[r2SCAN+rVV10//rev-vdW-DF2] reaction Ru(dmbd)(CO)3* → Ru(dmbd)(CO)2* + CO* on Ru(10-11), dmbd: 2,3-dimethylbutadiene (remark: this method puts whole depositions too far uphill): reaction energy E_rxn, non-interacting separate adsorbates = -0.60 eV
[RPBE//r2SCAN+rVV10] bare Mo(110) surface, reaction Si(OH)(OtBu)3 → Si(OH)(OtBu)2* + OtBu* (Si(OH)(OtBu)3 = tris(tert-butoxy)(hydroxy)silane), supercell area of 1.12 nm² (remark: not checked against measurements): energy change from isolated reactants to adsorbed products, surface annealed = 0.16 eV
[ωB97M-V//r2SCAN+rVV10] a-SiO2 with an OH site density of 4.1 sites/nm², reaction O-H* + Hf(NEtMe)4 → O-Hf(NEtMe)3* + HNEtMe (Hf(NEtMe)4 = tetrakis(ethylmethylamido)hafnium) at a full inhibitor layer of butylphosphonic acid (bound by BuPO3H2 + OH* → PC4H10O3* + H2O; 3.4 per nm²), less one molecule per cell,, supercell area of 1.45 nm² (remark: not checked against measurements; one patch of a glass that a learned potential made; the separated products may be too high; the slab has a lower form): E(separated products) − E(separated reactants) = -1.34 eV
[optB88-vdW//r2SCAN+rVV10] Si(100)-(2×1), with one H on each dimer atom, reaction Si-H* + MoO2Br2 → Si-Br* + MoHO2Br, 1.18 nm² cell (remark: not checked against measurements): ΔE, separated reactants → adsorbed products = -0.07 eV, E(separated products) − E(separated reactants) = 0.49 eV, reaction energy for desorption of the gaseous product = 0.55 eV